DFT results

reaction Rh(chd)* + O* → Rh* + cyclo[CH(O)CHCH2CH2CHCH]* on Rh(211), chd: 1,3-cyclohexadiene; optB88-vdW//rev-vdW-DF2 (remark: the same calculation in rev-vdW-DF2 missed its lab check; the barrier may be too low, as DFT didn't follow the whole path); Ea relative to separately adsorbed reactants: 2.55 eV
1,2,4-triazole adsorbed on α-cristobalite SiO2(101) with 2.4 OSiMe3 and 2.4 OH per nm², coverage 0.61 per nm², intact; r2SCAN+rVV10 (remark: not checked against measurements; distant slab atoms move, so it may depend on the cell's size; one of several forms of this termination); Ead (negative values indicate attraction to the surface): -0.90 eV
zinc-blende Si0.5Ge0.5 in F-43m, silicon–germanium divacancy, an ordered alloy, charge -1, spin 1/2, about C1 symmetry, nucleus: Ge with 3 Si at 2.39 to 2.41 Å, with the most spin; r2SCAN on HSE06 geometries (remark: the ground state is unsure; sensitive to the k-mesh; rough, as it's sensitive to the k-mesh; the isotropic part lacks core polarization); isotropic ⁷³Ge hyperfine constant: -97.7 MHz; ⁷³Ge anisotropic hf coupling A_aniso (A∥ = A_iso + 2A_aniso): -12.8 MHz
isolated Rh atom on substrate-free 1H-TaS2 single layer with a through-thickness S divacancy, one S atom missing from each face at the same lateral site; RPBE on rev-vdW-DF2 geometries (remark: the same calculation in r2SCAN+rVV10 missed its lab check); binding energy at the most stable site, relative to the free atom (positive = bound): 5.72 eV; energy at the top of the pass-through barrier, relative to the atom far from the sheet: -3.95 eV; lowest-energy-site energy with respect to an adatom on the pristine monolayer: -2.22 eV; energy change from an adatom on the pristine sheet to the transition state for crossing the sheet: -0.45 eV
zinc monoxide, vacant Zn site complexed with a substitutional Si impurity at the Zn site, charge +1, spin 1/2, about C1 symmetry, nucleus: Zn with 4 O at 1.93 to 2.01 Å, 2.01 Å from the atom with the most spin; HSE06 (remark: the isotropic part lacks core polarization); ⁶⁷Zn HFC tensor eigenvalue of least magnitude: -13.1 MHz; zinc-67 hyperfine interaction along the principal axis of intermediate coupling strength: -19.1 MHz; zinc-67 hyperfine interaction along the principal axis of strongest coupling: -20.1 MHz
reaction Ir(EtCp)(chd)* + O* → Ir(chd)* + cyclo[C(CH2CH3)(O)CHCHCHCH]* on Ir(111), chd: 1,3-cyclohexadiene; harmonic transition-state theory on optB88-vdW//rev-vdW-DF2 (remark: the same calculation in rev-vdW-DF2 missed its lab check on barriers; the path may rise further; only an estimate, as no saddle converged); 200 °C forward rate constant per site at unit coverages, log10(k/s⁻¹): 2.1; 300 °C forward rate constant per site at unit coverages, log10(k/s⁻¹): 4.1; 400 °C forward rate constant per site at unit coverages, log10(k/s⁻¹): 5.4; log10 kb (s⁻¹ per site, unit coverages) at 300 °C: -16.1
tantalum heminitride in P-31m, substitutional Ru impurity at the N site, the lowest of the inequivalent sites; optB86b-vdW on r2SCAN geometries (remark: not checked against measurements); heat of solution of ruthenium (references: bulk Ru, N2): 7.43 eV
Cl substituting for Si at the coincidence interface of C54 TiSi2(001) with two sheets of graphene, one solute atom per 0.59 nm², matched at 1:4 surface cells, rotated by 0.1°, graphene strained by -2.8% and -3.4%, with a the shortest axis and c the longest; r2SCAN+rVV10 (remark: not checked against measurements; an idealized interface, with no sites tried inside the graphene); E_seg^FS, substitutional solute from bulk TiSi2 to the TiSi2 fracture surface (negative = bound): -3.59 eV
the aqueous equilibrium [Ir(NH3)3(H2O)3]³⁺ + NH3 ⇌ [Ir(NH3)4(H2O)2]³⁺ + H2O; ωB97M-V/SMD//B3LYP-D4 with 12 explicit outer waters plus a DLPNO-CCSD(T) correction found without them (remark: the same calculation in ωB97M-V/SMD missed its lab check; the method's mean absolute error on like measurements is 2.3 log units); log10 of the complex formation constant at 25 °C: 9.4
breakdown of surface-bound Al(CH3CH(CH3)O)Cl2 into AlCl2 and CH3CH(CH3)O adsorbates on the aluminum-terminated (110) face of γ-phase TiAl; RPBE//rev-vdW-DF2 (remark: this method puts whole depositions too far uphill); reaction energy relative to isolated adsorbed species, without coadsorbate interactions: 0.38 eV
low-density amorphous InGaZnO4 (5.24 g/cm³), Ga atom (bonded to 4 O; 2.96 Å from the defect) at an O vacancy holding one H (charge +1; as H on metal; the missing O was bonded to 2 In and 1 Ga; nearest metals In at 2.0 Å, Ga at 2.0 Å, In at 2.1 Å, Ga at 3.0 Å and In at 3.5 Å); r2SCAN (remark: such values missed their lab check; a learned potential made the glass); C_Q(⁷¹Ga): 15.7 MHz; electric field gradient asymmetry parameter: 0.22
interstitial Ir in amorphous Al2O3, charge +1, Fermi level at mid-gap, mean over cells' lowest sites; r2SCAN (remark: not checked against measurements; a learned potential made the glass; the glass settled further in some cells); solution energy with respect to elemental bulk Ir: 4.10 eV; solution energy relative to a free Ir atom: -3.00 eV